Simulation summary

VCrO2 (space group R-3m), spins parallel; DFT (PBEsol); average volume per atom: 10.1 Å³/atom
Rh6Pt (space group C2/m), +1.6% uniaxial strain along [010]; DFT (r2SCAN); average volume per atom: 14.0 Å³/atom